Calculated properties

When MgY₂Ca (P4mm) is calculated with DFT (r2SCAN), the CIELAB lightness L* is 80, the color coordinate a* is -2, the CIELAB b* is 2 and the CIELAB chroma is 3.
We ran DFT (r2SCAN) on AlRh₂Mg₃Y₃ (P-62m) and found that its CIELAB lightness L* is 82, its color coordinate a* is 0.00, its CIELAB b* is -1 and its CIELAB chroma is 1.
When WMo2 (Cmcm) is calculated with DFT (r2SCAN), the CIELAB lightness L* is 80, the color coordinate a* is 1, the CIELAB b* is 0.00 and the CIELAB chroma is 1.
When InPt₄Pd₄ (I4/mmm) is calculated with DFT (r2SCAN), the CIELAB lightness L* is 86, the color coordinate a* is 1, the CIELAB b* is 3 and the CIELAB chroma is 4.
We ran r2SCAN+rVV10 on Mo₂TiTe₆ (C2/m) and found that its CIELAB lightness L* is 69, its color coordinate a* is -1, its CIELAB b* is -4 and its CIELAB chroma is 4.
When MnMo₄V₅ (P4/mmm) is calculated with DFT (r2SCAN), the CIELAB lightness L* is 81, the color coordinate a* is -1, the CIELAB b* is 3 and the CIELAB chroma is 3.
When HfSi2 (Fddd) is calculated with DFT (r2SCAN), the CIELAB lightness L* is 78, the color coordinate a* is -1, the CIELAB b* is 1 and the CIELAB chroma is 2.
When LaIrIn (P-62m) is calculated with DFT (r2SCAN), the CIELAB lightness L* is 77, the color coordinate a* is -6, the CIELAB b* is -2 and the CIELAB chroma is 6.